First-principles data

δ-MoN (P6<sub>3</sub>mc, hexagonal) / PET-OMAD-S (machine-learned potential) (remark: doubtful: it includes the strain energy of another functional's geometry) / formation energy per atom -0.6 eV/atom; vs experiment: MoN (phase not stated): formation enthalpy = -70 kJ/mol
MoSeTe (R3m, rhombohedral) / PET-OMat-S+D3(BJ) (machine-learned potential) / formation energy per atom -0.5 eV/atom
ZrN (F-43m, cubic) / LAK (remark: doubtful: it includes the strain energy of another functional's geometry) / formation energy per atom -1.5 eV/atom; vs experiment: ZrN (rock-salt, Fm-3m): formation enthalpy = -88 kcal/mol (298 K)
CoCd<sub>4</sub>O<sub>5</sub> (C2/m, monoclinic) / PBE+U / formation energy per atom -1.3 eV/atom
Ni<sub>3</sub>Si<sub>5</sub>As (P3m1, trigonal) / r2SCAN (remark: doubtful: it includes the strain energy of another functional's geometry) / formation energy per atom -0.3 eV/atom
BVCSi (R3m, rhombohedral) / PBE+D3(BJ) / formation energy per atom -0.1 eV/atom
BiLiO<sub>3</sub> (R-3c, rhombohedral) / PBEsol / formation energy per atom -1.2 eV/atom
HfSiC2 (R3m) / PET-OMAD-S (machine-learned potential) / formation energy per atom 0.0 eV/atom
Pb<sub>4</sub>CCl<sub>4</sub> (I4/mmm, tetragonal) / PET-OMAD-S (machine-learned potential) / formation energy per atom -0.3 eV/atom
CuCs<sub>2</sub>PBr<sub>6</sub> (P4/mmm, tetragonal) / PBEsol / formation energy per atom -1.0 eV/atom
LuSiGeTaO<sub>8</sub> (I-4m2, tetragonal) / r2SCAN / formation energy per atom -2.9 eV/atom
W<sub>2</sub>TiTa (Pmmm, orthorhombic) / WC / formation energy per atom 0.0 eV/atom
TaNb5Co10C4 (P4/m) / PBE / formation energy per atom 0.0 eV/atom
IrCo3GeSi3 (R3) / PBEsol / formation energy per atom -0.6 eV/atom
Hf4Zr2SiGeO16 (P-4m2) / MACE-MPA-0+D3(BJ) (machine-learned potential) / formation energy per atom -3.2 eV/atom
fluorite TiO<sub>2</sub> (Fm-3m, cubic) / PBEsol / formation energy per atom -2.9 eV/atom; vs experiment: TiO2 (rutile, P42/mnm): formation enthalpy = -944 kJ/mol, or -3.261 eV/atom (298 K)